DFT results

Formula; Symmetry; Functional; Remark; Enthalpy of mixing ΔH_mix from the C2 end members HgGa2Se2Te2 and HgAl2Se2Te2 [meV atom⁻¹]
Hg2Al3GaSe4Te4; C2; r2SCANh; doubtful: it includes the strain energy of another functional's geometry; 0.102